First-principles data

With r²SCAN, we obtain for Nb2Mn3Pt in P63/mmc a V/N of 15.2 Å^3/atom.

Calculations on the francium rubidium hydride Fr2Rb3H5 in C2/m, No. 12 with HSE06 yield a calculated E_g of 3.42 eV.

With r²SCAN, we obtain for HfZr6Al in P4/mmm a calculated band gap with SOC of 0.00 eV.

Calculations on the Cr-Pd-Al compound CrPd9Al2 in P4/mmm, No. 123 with r²SCAN yield a 11 component of the elastic stiffness tensor in Voigt notation of 213 GPa, a 12 component of the elastic stiffness tensor in Voigt notation of 155 GPa, a 13 component of the elastic stiffness tensor in Voigt notation of 159 GPa, a 33 component of the elastic stiffness tensor in Voigt notation of 214 GPa, a 44 component of the elastic stiffness tensor in Voigt notation of 89.0 GPa and a 66 component of the elastic stiffness tensor in Voigt notation of 89.1 GPa.

Calculations on Au4InBiSb2 in I4/mmm with r²SCAN yield an Au 5d partial density of states at the Fermi level per eV per Au atom of 0.12, an In 5s partial density of states at the Fermi level per eV per In atom of 0.15, an In 5p partial density of states at the Fermi level per eV per In atom of 0.35, a Bi 6s partial density of states at the Fermi level per eV per Bi atom of 0.035, a Bi 6p partial density of states at the Fermi level per eV per Bi atom of 0.70 and a Sb 5s partial density of states at the Fermi level per eV per Sb atom of 0.043.

Calculations on the Sc-Hf-Fe-Co compound ScHfFeCo in F-43m, No. 216 with r²SCAN yield a Co 3d electron count per atom (filled states) of 7.9 and an occupied Co 3d band centre relative to E_F of -1.98 eV.

Calculations on the Ag-Au-Zn compound Ag3Au2Zn9 in C2/m, No. 12 with r²SCAN yield a real part of the dielectric function at 633 nm of -17 and an imaginary permittivity ε″ at 633 nm of 21.

With r²SCAN, we obtain for the Co-Pt compound CoPt3 in Cmmm, No. 65 a ρλ figure of merit along the worst transport axis of 9.60 ×10⁻¹⁶ Ω m² and a spin polarization P of the electric current of 17 %.

Calculations on the Y-Co-Ru compound Y2Co3Ru in P63/mmc, No. 194 with r²SCAN yield an electronic density of states at the Fermi level N(E_F) of 0.60 per eV per atom.

Calculations on BiSiF7 in P21, No. 4 with r²SCAN yield a band-gap shift per unit pressure of -29.8 meV/GPa, a calculated bandgap volume deformation potential α_V of 1.35 eV and a K of 45.4 GPa.

With r²SCAN, we obtain for Na2GdIO6 in P21/c a mean Gd spin magnetic moment including the spin polarization it induces of 7 μ_B.

Calculations on C17H18N2O2 in P-1 with r2SCAN+rVV10 yield a N 2p electron count per atom (filled states) of 3.1 and an occupied N 2p band center relative to the valence band maximum of -5.30 eV.

Calculations on the calcium nickel phosphide Ca3NiP4 in Immm, No. 71 with r²SCAN yield a solar-weighted absorptance of an optically thick sample of 68 %, a light transmittance τ_v of a 10 nm layer of 51 %, a width of the photon-energy range with hyperbolic dispersion of 0.00 eV and a mean interband ε″ (800–2500 nm) of 4.6.

Calculations on the neodymium palladium silicide NdPd2Si2 in I4/mmm, No. 139 with r²SCAN yield an optical reflectivity R at 450 nm of 35 %, an optical reflectivity R at 550 nm of 49 %, an optical reflectivity R at 633 nm of 55 % and an optical reflectivity R at 650 nm of 57 %.

With r²SCAN, we obtain for Ni2Pt8Au in C2/m an average Bader volume per Ni atom of 9.9 Å³, an average Bader volume per Pt atom of 15.9 Å³ and an average Bader volume per Au atom of 15.7 Å³.

Calculations on the Pd-Au-Sn compound Pd2Au2Sn in Imma, No. 74 with r²SCAN yield an average Pd Bader charge of -0.16 e, an average Au Bader charge of -0.27 e and an average Sn Bader charge of 0.87 e.